1. carbon–gold neutral-atom pair in isolation, lowest electronic state found, relative to the separated-atom limit: scalar-relativistic r2SCAN (remark: not checked against measurements) interaction energy at a separation of 0.5 Å 746.7 eV, interaction energy at a separation of 0.6 Å 418.7 eV, interaction energy at a separation of 0.7 Å 236.9 eV, interaction energy at a separation of 0.8 Å 135.4 eV, interaction energy at a separation of 0.9 Å 78.34 eV, interaction energy at a separation of 1 Å 45.33 eV
2. an extra Al atom in amorphous Al3O3N, charge +3, Fermi level at mid-gap, mean over cells' lowest sites: DFT (r2SCAN) (remark: not checked against measurements; a learned potential made the glass; the glass settled further in some cells) heat of solution relative to bulk Al -0.52 eV, solution energy (atomic Al reference) -4.11 eV
3. an extra Li atom in amorphous Sc2O3, charge +1, Fermi level at mid-gap, mean over cells' lowest sites: r2SCAN+rVV10 on r2SCAN geometries (remark: not checked against measurements; a learned potential made the glass) heat of solution relative to bulk Li -2.04 eV, solution energy (atomic Li reference) -3.66 eV
4. the reaction Co(CO)(NO)* → Co(CO)* + NO* on Si-terminated CoSi2(111): RPBE//rev-vdW-DF2 (remark: the saddle has no imaginary mode on a rigid slab) energy barrier for the surface reaction from the adsorbed initial state 0.25 eV
5. MnP-type NiSi(010) / 7 atomic planes of N-terminated rock-salt TiN(111) / bcc W(110) junction, lowest layer listed first, matched at 4:15:16 surface cells, strain within 4.1%, close-packed rows parallel: DFT (r2SCAN) (remark: an idealized interface; a lower structure may exist) out-of-plane separation Δz between the adjoining surfaces of TiN and the lower NiSi 1.71 angstrom, nearest-neighbor Si-N distance (shortest) across the lower TiN/NiSi interface 1.73 angstrom, nearest-neighbor Si-Ti distance (shortest) across the lower TiN/NiSi interface 2.97 angstrom, nearest-neighbor Ni-N distance (shortest) across the lower TiN/NiSi interface 1.83 angstrom, nearest-neighbor Ni-Ti distance (shortest) across the lower TiN/NiSi interface 2.62 angstrom
6. the gas-phase reaction cyclo[CH2CH2CH2CH2CH2CH2CHCH] → cyclo[CH2CH2CH2CH2CHCHCHCH] + H2: ωB97M(2)//PBE0-D3(BJ) (remark: not checked against measurements) reaction enthalpy at 298 K 93.1 kJ mol⁻¹
7. pristine Ru(0001), reaction MoCp2H2 → C10H11Mo* + H* (by C-H scission; MoCp2H2 = bis(cyclopentadienyl)dihydridomolybdenum), A = 1.01 nm² per cell: optB88-vdW//r2SCAN+rVV10 (remark: r2SCAN+rVV10 missed its lab check on barriers; crowded by its periodic images) ΔE_TS (vs. separated reactants) -2.68 eV
8. gaseous [GaMe2(OEt)]2: PBE0-D3(BJ) μ 0.08 D, HOMO eigenvalue -6.96 eV, theoretical HOMO–LUMO gap 6.63 eV, zero-point energy (ZPE) 750.7 kJ mol⁻¹, standard absolute molar entropy, 298 K 627 J/(mol K), harmonic wavenumber of the strongest infrared band 1103 cm^-1
9. rutile TiO2 with 2 Ti replaced by Al and 1 oxygen vacancy in a supercell of 24 formula units, lowest arrangement found, stress-free, space group Amm2, the ideal rutile cell's axes a ≤ b: r2SCAN+rVV10 (remark: this method missed its lab check; functionals disagree on whether it's polar; the cell is polar, so this may be a frozen ferroelectric's response; undoped rutile TiO2 comes out much too soft) soft-mode frequency ω_s in the a direction 75 cm^-1, frequency of the soft mode polarized along b 75 cm^-1, wavenumber of the soft transverse optical phonon polarised along c 58 cm^-1, soft-mode fraction of the ionic dielectric tensor component ε_ion,aa 0.15, fraction of the b-axis ionic permittivity due to the soft mode 0.15, proportion of the ionic dielectric response along c arising from the soft phonon 0.59
10. Co at the Σ5 (210)[001] symmetric tilt grain boundary in fcc Rh, substituting for Rh, 1.24 solute atoms per nm²: DFT (LDA) Co solute magnetic moment 1.52 Bohr magnetons
11. gaseous InMe2(nBu), name: butyldimethylindium: binary-encounter-Bethe (BEB) theory on Hartree-Fock orbitals with an ωB97M-V threshold (remark: not checked against measurements) total electron ionization cross section at 70 eV 21.0 Å², total electron ionization cross section at 100 eV 20.5 Å², total electron ionization cross section at 200 eV 16.3 Å², total electron ionization cross section at 500 eV 9.67 Å², total electron ionization cross section at 1000 eV 5.90 Å²
12. α-SnO (P4/nmm), Si on O's site: hybrid DFT (HSE06) Si–O nearest-neighbour bond length for charge 0 1.76 angstrom, off-center distance of the Si dopant, charge state 0 0.81 angstrom, Si–Sn nearest-neighbour bond length for charge -2 2.55 angstrom, off-center distance of the Si dopant, charge state -2 0.08 angstrom